Calculations on substitutional F on the O site in amorphous In-Zn-O (In:Zn = 1:3) (O site originally coordinated by two Zn at 1.92 and 2.15 Å and two In at 2.17 and 2.43 Å) with HSE06 (relaxed in HSE06) (remark: a learned potential made the glass; not checked against measurements; one site in one model) yield a ΔE_rxn of O vacancy filling (½F2 reference, charge 0 → +1, EF = EC, negative when favored) of -4.44 eV and a ΔE_rxn of O vacancy filling (½F2 reference, charge +2 → +1, EF = EC, negative when favored) of -4.35 eV.
With HSE06 (relaxed in HSE06), we obtain for Cl occupying the oxygen site in amorphous 3:2:1 In-Ga-Zn oxide (O site, original bond lengths Ga–O 1.89 Å, Zn–O 1.94 Å, In–O 2.18 and 2.49 Å) (remark: a learned potential made the glass; not checked against measurements; one site in one model) a ΔE_rxn of O vacancy filling (½Cl2 reference, charge 0 → +1, EF = EC, negative when favored) of -1.85 eV and a ΔE_rxn of O vacancy filling (½Cl2 reference, charge +2 → +1, EF = EC, negative when favored) of -2.00 eV.
Calculations on F occupying the oxygen site in amorphous 2:1:2 In-Ga-Zn oxide (O site originally coordinated by two Zn at 2.03 and 2.08 Å and two In at 2.11 and 2.25 Å) with HISS (remark: a learned potential made the glass; not checked against measurements; one site in one model; includes a lasting rearrangement of the glass) yield a ΔE_rxn of O vacancy filling (½F2 reference, charge 0 → +1, EF = EC, negative when favored) of -4.60 eV and a ΔE_rxn of O vacancy filling (½F2 reference, charge +2 → +1, EF = EC, negative when favored) of -4.24 eV.
Calculations on one N atom replacing one O atom in a-InGaZnO4 at a reduced density of 5.53 g/cm³ (fourfold O site in the pristine host, with Ga at 1.83 Å, Zn at 1.98 and 2.49 Å, and In at 2.16 Å) with HSE06 (relaxed in HSE06) (remark: a learned potential made the glass; not checked against measurements, and a related check on crystals missed; one site in one model) yield a ΔE_rxn of O vacancy filling (½N2 reference, charge 0 → -1, EF = EC, negative when favored) of -0.05 eV and a ΔE_rxn of O vacancy filling (½N2 reference, charge +2 → -1, EF = EC, negative when favored) of -1.08 eV.
Calculations on Cl occupying the oxygen site in amorphous 1:2:1 In-Ga-Zn oxide (3-fold O site, pre-defect distances 1.84/1.87 Å to Ga and 2.33 Å to Zn) with HISS (remark: a learned potential made the glass; not checked against measurements; one site in one model) yield a ΔE_rxn of O vacancy filling (½Cl2 reference, charge 0 → +1, EF = EC, negative when favored) of -2.03 eV and a ΔE_rxn of O vacancy filling (½Cl2 reference, charge +2 → +1, EF = EC, negative when favored) of -2.96 eV.
Calculations on fluorine incorporated in place of oxygen in the amorphous Ga2O3 network (at the oxygen site whose three bonds to gallium measured 1.82, 1.87 and 2.16 Å before defect formation) with hybrid DFT (HSE06) (remark: a learned potential made the glass; not checked against measurements; one site in one model) yield a ΔE_rxn of O vacancy filling (½F2 reference, charge 0 → +1, EF = EC, negative when favored) of -3.70 eV and a ΔE_rxn of O vacancy filling (½F2 reference, charge +2 → +1, EF = EC, negative when favored) of -5.03 eV.
Calculations on substitutional Cl on the O site in amorphous In-Ga-O (In:Ga = 1:2) (3-fold O site, pre-defect distances 1.84/1.88 Å to Ga and 2.17 Å to In) with DFT (r2SCAN) (remark: a learned potential made the glass; not checked against measurements; one site in one model) yield a ΔE_rxn of O vacancy filling (½Cl2 reference, charge 0 → +1, EF = EC, negative when favored) of -2.35 eV and a ΔE_rxn of O vacancy filling (½Cl2 reference, charge +2 → +1, EF = EC, negative when favored) of -0.74 eV.
With HSE06 (relaxed in HSE06), we obtain for substitutional F on the O site in amorphous In-Ga-O (In:Ga = 2:1) (O site originally coordinated by four In atoms at 2.12, 2.15, 2.24 and 2.26 Å) (remark: a learned potential made the glass; not checked against measurements; one site in one model) a ΔE_rxn of O vacancy filling (½F2 reference, charge 0 → +1, EF = EC, negative when favored) of -4.62 eV and a ΔE_rxn of O vacancy filling (½F2 reference, charge +2 → +1, EF = EC, negative when favored) of -4.55 eV.
Calculations on substitutional N on the O site in amorphous In-Ga-O (In:Ga = 3:1) (at the oxygen site whose three bonds to indium measured 2.14, 2.19 and 2.28 Å before defect formation) with HISS (remark: a learned potential made the glass; not checked against measurements, and a related check on crystals missed; one site in one model) yield a ΔE_rxn of O vacancy filling (½N2 reference, charge 0 → -1, EF = EC, negative when favored) of 0.41 eV and a ΔE_rxn of O vacancy filling (½N2 reference, charge +2 → -1, EF = EC, negative when favored) of 0.10 eV.
Calculations on N occupying the oxygen site in amorphous 5:1:3 In-Ga-Zn oxide (O site with d(O–Zn) = 2.10 Å and d(O–In) = 2.10, 2.12, 2.33 Å in the defect-free cell) with hybrid DFT (HSE06) (remark: a learned potential made the glass; not checked against measurements, and a related check on crystals missed; one site in one model) yield a ΔE_rxn of O vacancy filling (½N2 reference, charge 0 → -1, EF = EC, negative when favored) of 0.84 eV and a ΔE_rxn of O vacancy filling (½N2 reference, charge +2 → -1, EF = EC, negative when favored) of 1.28 eV.
Calculations on substitutional Cl on the O site in amorphous In-Ga-O (In:Ga = 1:5) (3-fold O site, pre-defect distances 1.85/1.86 Å to Ga and 2.18 Å to In) with DD-PBE0 (remark: a learned potential made the glass; not checked against measurements; one site in one model) yield a ΔE_rxn of O vacancy filling (½Cl2 reference, charge 0 → +1, EF = EC, negative when favored) of -0.86 eV and a ΔE_rxn of O vacancy filling (½Cl2 reference, charge +2 → +1, EF = EC, negative when favored) of -3.63 eV.
Calculations on N occupying the oxygen site in amorphous 1:3:2 In-Ga-Zn oxide (3-fold O site, pre-defect distances 1.84/1.85 Å to Ga and 1.99 Å to Zn) with HSE06 (relaxed in HSE06) (remark: a learned potential made the glass; not checked against measurements, and a related check on crystals missed; one site in one model) yield a ΔE_rxn of O vacancy filling (½N2 reference, charge 0 → -1, EF = EC, negative when favored) of -0.15 eV and a ΔE_rxn of O vacancy filling (½N2 reference, charge +2 → -1, EF = EC, negative when favored) of -1.20 eV.
With DD-PBE0, we obtain for substitutional Cl on the O site in amorphous In-Zn-O (In:Zn = 1:2) (O site originally coordinated by two Zn at 1.96 and 2.03 Å and two In at 2.06 and 2.46 Å) (remark: a learned potential made the glass; not checked against measurements; one site in one model; a lower form of another sort isn't counted) a ΔE_rxn of O vacancy filling (½Cl2 reference, charge 0 → +1, EF = EC, negative when favored) of -1.04 eV and a ΔE_rxn of O vacancy filling (½Cl2 reference, charge +2 → +1, EF = EC, negative when favored) of -3.58 eV.
Calculations on N on O's site in amorphous Ga-Zn oxide (Ga:Zn = 1:2) (at an O site originally bonded to Zn at 1.96 Å, Zn at 1.97 Å, Zn at 1.99 Å, Zn at 2.00 Å) with DD-PBE0 (remark: a learned potential made the glass; not checked against measurements, and a related check on crystals missed; one site in one model) yield a ΔE_rxn of O vacancy filling (½N2 reference, charge 0 → -1, EF = EC, negative when favored) of -0.49 eV and a ΔE_rxn of O vacancy filling (½N2 reference, charge +2 → -1, EF = EC, negative when favored) of -2.31 eV.
With hybrid DFT (HSE06), we obtain for Cl on O's site in amorphous In-Ga-Zn oxide (In:Ga:Zn = 2:1:1) (at an O site originally bonded to Ga at 1.86 Å, Ga at 1.88 Å, Zn at 2.10 Å, In at 2.14 Å) (remark: a learned potential made the glass; not checked against measurements; one site in one model) a ΔE_rxn of O vacancy filling (½Cl2 reference, charge 0 → +1, EF = EC, negative when favored) of -1.35 eV and a ΔE_rxn of O vacancy filling (½Cl2 reference, charge +2 → +1, EF = EC, negative when favored) of -1.54 eV.
With hybrid DFT (HSE06), we obtain for Cl occupying the oxygen site in amorphous 3:1:1 In-Ga-Zn oxide (O site with d(O–Zn) = 2.07 Å and d(O–In) = 2.12, 2.16, 2.22 Å in the defect-free cell) (remark: a learned potential made the glass; not checked against measurements; one site in one model) a ΔE_rxn of O vacancy filling (½Cl2 reference, charge 0 → +1, EF = EC, negative when favored) of -1.71 eV and a ΔE_rxn of O vacancy filling (½Cl2 reference, charge +2 → +1, EF = EC, negative when favored) of -1.77 eV.